Simulation summary

- a free-standing (-111) film of 8 cation layers cut from monoclinic (P21/c) Hf0.5Zr0.5O2, Hf and Zr in alternate planes, with 4 H2O taken up on each face per 44 Å² cell: r2SCAN on r2SCAN+rVV10 geometries (remark: not checked against measurements; some molecules are loosely bound and turn easily; sensitive to the arrangement of H) magnitude of the difference between its faces' vacuum levels 0.05 eV